LiNi₂P₂ in I4/mmm, no. 139 | PET-OMAD-S (machine-learned potential) | bulk modulus B 127 GPa
Cd₃AsClI₂ in Pm, no. 6 | GGA-PBEsol | bulk modulus B 20 GPa
SrPd2As2 in Fmmm | r²SCAN | bulk modulus B 90 GPa
La₂Lu₄CuAg in I4mm, no. 107 | HSE | bulk modulus B 45 GPa
Ca₂In₂O₅ in I4̄2m, no. 121 | MACE-MPA-0 (machine-learned potential) | bulk modulus B 95 GPa
Ta6AlSn in Pm-3 | MACE-MPA-0 (machine-learned potential) | bulk modulus B 181 GPa
In₂GeI₄ in C2/m, no. 12 | MACE-MPA-0 (machine-learned potential) | bulk modulus B 10 GPa
Li₂GeSSe₂ in Imm2, no. 44 | PET-MAD-S 1.6 (machine-learned potential) (remark: doubtful: the cell is unstable against strain in DFT) | bulk modulus B 34 GPa
CaPbSSe in R3m, no. 160 | PET-OMAD-S (machine-learned potential) | bulk modulus B 51 GPa
HgMg₃Se₄ in P4̄3m, no. 215 | optB86b-vdW | bulk modulus B 47 GPa
HfZr₃C₂N₂ in Pmmm, no. 47 | PET-MAD-S 1.6 (machine-learned potential) | bulk modulus B 209 GPa
CaMg₂Zn₃ in P4/mmm, no. 123 | MACE-MPA-0 (machine-learned potential) | bulk modulus B 40 GPa
WCu₄Al₃ in I4/mmm, no. 139 | GGA-PBEsol | bulk modulus B 158 GPa
Rb₂Zn₂OSe₂ in C2/m, no. 12 | HISS | bulk modulus B 31 GPa
Cd₃Mg₂SeTe₄ in R3m, no. 160 | PET-OMat-S (machine-learned potential) | bulk modulus B 36 GPa
BaSr₃Mg₄ in Im3̄m, no. 229 | GGA-PBEsol | bulk modulus B 20 GPa
K₄AuCl₃ in Pm3̄m, no. 221 | PET-MAD-S 1.6 (machine-learned potential) | bulk modulus B 16 GPa
Fe3MoAl2 in P3m1 | GGA-PBEsol | bulk modulus B 180 GPa
VAu₂ in I4/mmm, no. 139 | HISS (remark: not the ground state; doubtful) | bulk modulus B 109 GPa
SrAu₂SiS₃Se in P1, no. 1 | PET-MAD-S 1.6 (machine-learned potential) | bulk modulus B 28 GPa
Hf₂N₂S in I4/mmm, no. 139 | PET-OMAD-S (machine-learned potential) | bulk modulus B 132 GPa
LaBiV2O8 in I-4m2 | r²SCAN | bulk modulus B 120 GPa
CsAg₂ScP₂O₈ in P3̄m1, no. 164 | SevenNet-l3i5 (machine-learned potential) | bulk modulus B 72 GPa
B₅N₂PAs₂ in R3m, no. 160 | PET-OMAD-S (machine-learned potential) | bulk modulus B 184 GPa